First-principles data

[r2SCAN+rVV10] GaZnCuS3 (I-42d): rigidity modulus = 38 GPa, Young's modulus = 98 GPa
[r2SCAN meta-GGA] Hf6ON2 (P-31m): rigidity modulus = 110 GPa, Young's modulus = 277 GPa
[r2SCAN meta-GGA] K2Cr2O7 (C2/c): rigidity modulus = 11 GPa, Young's modulus = 29 GPa
[r2SCAN+rVV10] Zn2PdTi3 (P4/mmm): rigidity modulus = 69 GPa, Young's modulus = 176 GPa
[r2SCAN meta-GGA] Sr2Rh3Zn (R-3m): rigidity modulus = 37 GPa, Young's modulus = 98 GPa
[r2SCAN meta-GGA] Al4Mo2Sc (I4/mmm): rigidity modulus = 95 GPa, Young's modulus = 233 GPa
[r2SCAN meta-GGA] Ag2SrSe2 (P-3m1): rigidity modulus = 18 GPa, Young's modulus = 49 GPa
[r2SCAN+rVV10] In15NbAs16 (I-43m): rigidity modulus = 27 GPa, Young's modulus = 71 GPa
[r2SCAN+rVV10] half-Heusler PtMgSb: rigidity modulus = 40 GPa, Young's modulus = 108 GPa
[r2SCAN meta-GGA] Rh4Ru (I4/m): rigidity modulus = 177 GPa, Young's modulus = 443 GPa
[r2SCAN meta-GGA] infinite-layer CuSrO2 (P4/mmm): rigidity modulus = 74 GPa, Young's modulus = 185 GPa
[r2SCAN meta-GGA] Sr3Ge2N2 (P2_1/m): rigidity modulus = 33 GPa, Young's modulus = 83 GPa
[DFT (PBEsol)] Ta3ZrN6 (P2_1/m): rigidity modulus = 147 GPa, Young's modulus = 380 GPa
[r2SCAN meta-GGA] Pb4Th5 (P6_3/mcm): rigidity modulus = 42 GPa, Young's modulus = 106 GPa
[r2SCAN meta-GGA] Ti2Ge (Pnma): rigidity modulus = 73 GPa, Young's modulus = 184 GPa
[r2SCAN+rVV10] Y5SiS4 (I4/m): rigidity modulus = 58 GPa, Young's modulus = 145 GPa
[r2SCAN meta-GGA] rhombohedral Sn2K2O3: rigidity modulus = 24 GPa, Young's modulus = 59 GPa
[r2SCAN+D4] ScSbS3 (R-3m): rigidity modulus = 19 GPa, Young's modulus = 49 GPa
[r2SCAN+rVV10] realgar (As4S4) (P21/c): rigidity modulus = 8 GPa, Young's modulus = 20 GPa
[r2SCAN meta-GGA] Nb6PtCu (Pm-3): rigidity modulus = 83 GPa, Young's modulus = 218 GPa
[r2SCAN meta-GGA] Th3La5N8 (R-3m): rigidity modulus = 78 GPa, Young's modulus = 199 GPa
[r2SCAN meta-GGA] BeAuTa (Pnma): rigidity modulus = 114 GPa, Young's modulus = 288 GPa
[r2SCAN meta-GGA] Ti3ON (C2/m): rigidity modulus = 81 GPa, Young's modulus = 215 GPa
[r2SCAN+rVV10] Nd5Sb4Te (I4/m): rigidity modulus = 38 GPa, Young's modulus = 95 GPa
[r2SCAN meta-GGA] ZnRu5Si4 (R-3m): rigidity modulus = 118 GPa, Young's modulus = 307 GPa
[r2SCAN meta-GGA] GaHg2AgS4 (I-4): rigidity modulus = 18 GPa, Young's modulus = 48 GPa
[r2SCAN meta-GGA] BaCu2Sb2 (P4/nmm): rigidity modulus = 31 GPa, Young's modulus = 79 GPa
[r2SCAN meta-GGA] Zr8CO3 (C2/m): rigidity modulus = 89 GPa, Young's modulus = 225 GPa
[r2SCAN meta-GGA] InAu5K3 (Imma): rigidity modulus = 19 GPa, Young's modulus = 49 GPa
[r2SCAN meta-GGA] CuLa3Ge3 (Imm2): rigidity modulus = 43 GPa, Young's modulus = 107 GPa
[r2SCAN+rVV10] Ba2Hg (I4/mmm): rigidity modulus = 10 GPa, Young's modulus = 24 GPa
[r2SCAN+D4] ZrTiSe4 (P2/m): rigidity modulus = 23 GPa, Young's modulus = 55 GPa